Formula	Space group	System	Theory	Nearest-neighbour distance dNN of Ir (neighbour: Te), charge 0 [Å]	Δr(Ir) from the lattice site, q = 0 [Å]
BiSbTe₃	P2/m	Ir-on-Sb substitution, an ordered alloy	r2SCAN+rVV10	2.71	0.26